Crystal & Case & Theory & Remark & Film thickness from the topmost atom of the uncoated substrate to the topmost atom of the monolayer, ignoring hydrogen [Å] \\
\hline
bare GaN(10-10) & ordered monolayer of the thiol C11H25NS (R-SH → RS* + H*, R = 11-aminoundecyl, H* on a surface anion), 3.04 molecules per nm², 1 per cell & rev-vdW-DF2 & this kind of calculation missed its lab check & 9.8 \\
bare Ag(111) & ordered monolayer of the alkyne C14H26 (R-C≡CH → RCC* + ½ H2, R = dodecyl), 4.63 molecules per nm², 1 per cell & rev-vdW-DF2 & this kind of calculation missed its lab check & 14.4 \\
bare Au(111) surface & ordered monolayer of the carboxylic acid C7H5F9O2 (R-COOH → RCOO* + ½ H2, R = 1H,1H,2H,2H-perfluorohexyl), surface density 3.43 molecules per nm², 1 in each cell & rev-vdW-DF2 & this kind of calculation missed its lab check; without the herringbone reconstruction & 10.0 \\
4H-SiC(0001) with one OH on every top-layer Si atom & ordered monolayer of the silanetriol C12H12O3Si (O-H* + R-Si(OH)3 → O-Si(OH)2R* + H2O, R = biphenyl-4-yl), surface density 4.07 molecules per nm², 2 in each cell & rev-vdW-DF2 & this kind of calculation missed its lab check; on the hexagonally stacked one of this polytype's two terraces; the silanes aren't cross-linked & 9.3 \\
bare Pt(111) surface & ordered monolayer of the alcohol C4H10O (R-OH → RO* + ½ H2, R = butyl), surface density 3.75 molecules per nm², 1 in each cell & rev-vdW-DF2 & this kind of calculation missed its lab check & 4.7 \\
bare Al(111) & ordered monolayer of the phosphonic acid C7H9O3P (R-PO(OH)2 → RPO3H* + ½ H2, R = benzyl), 3.63 molecules per nm², 1 per cell & rev-vdW-DF2 & this kind of calculation missed its lab check & 7.5 \\
bare Rh(111) surface & ordered monolayer of the phosphonic acid C7H9O3P (R-PO(OH)2 → RPO3H* + ½ H2, R = benzyl), surface density 4.02 molecules per nm², 2 in each cell & rev-vdW-DF2 & this kind of calculation missed its lab check & 7.8 \\
clean β-Mo₂N(001) & ordered monolayer of the phosphonic acid C8H19O3P (R-PO(OH)2 → RPO3H* + ½ H2, R = octyl), surface density 3.69 molecules per nm², 2 in each cell & rev-vdW-DF2 & this kind of calculation missed its lab check; r2SCAN+rVV10's magnetism here may be an artefact; protons moved, so the layer isn't quite the equation's product & 10.0 \\
bare rutile TiO2(110) & ordered monolayer of the sulfonic acid C4H10O3S (R-SO3H → RSO3* + H*, R = butyl, H* on a surface anion), 5.23 molecules per nm², 2 per cell & rev-vdW-DF2 & this kind of calculation missed its lab check; sensitive to the slab's thickness; not every molecule is bonded to the surface; protons moved, so the layer isn't quite the equation's product & 7.3 \\
Ta-terminated (0001) face of θ-TaN & ordered monolayer of the amine C8H19N (R-NH2 → RNH2*, R = octyl), surface density 3.84 molecules per nm², 2 in each cell & rev-vdW-DF2 & this kind of calculation missed its lab check & 9.0 \\
bare Nb(110) & ordered monolayer of the carboxylic acid C19H38O2 (R-COOH → RCOO* + ½ H2, R = octadecyl), 5.21 molecules per nm², 2 per cell & rev-vdW-DF2 & this kind of calculation missed its lab check; a carboxylate has bent over, and binds through its carbon too & 22.0 \\
bare Ni(111) surface & ordered monolayer of the thiol C11H22S (R-SH → RS* + ½ H2, R = undec-10-enyl), surface density 5.5 molecules per nm², 2 in each cell & rev-vdW-DF2 & this kind of calculation missed its lab check & 14.9 \\
pristine NiAl(110) & ordered monolayer of the carboxylic acid C7H6O2 (R-COOH → RCOO* + ½ H2, R = phenyl), surface density 4.33 molecules per nm², 2 in each cell & rev-vdW-DF2 & this kind of calculation missed its lab check & 6.8 \\
α-Al₂O₃(0001) hydroxylated to 15.3 bridge-bonded OH per nm² & ordered monolayer of the silanetriol C11H24O3Si (O-H* + R-Si(OH)3 → O-Si(OH)2R* + H2O, R = undec-10-enyl), surface density 3.41 molecules per nm², 2 in each cell & rev-vdW-DF2 & this kind of calculation missed its lab check; the silanes aren't cross-linked & 11.5 \\
bare Cu(100) & ordered monolayer of the sulfonic acid C10H5F17O3S (R-SO3H → RSO3* + ½ H2, R = 1H,1H,2H,2H-perfluorodecyl), 2.25 molecules per nm², 1 per cell & rev-vdW-DF2 & this kind of calculation missed its lab check & 11.7 \\
bare Ir(111) surface & ordered monolayer of the phosphonic acid C7H9O3P (R-PO(OH)2 → RPO3H* + ½ H2, R = benzyl), surface density 3.93 molecules per nm², 2 in each cell & rev-vdW-DF2 & this kind of calculation missed its lab check & 7.3 \\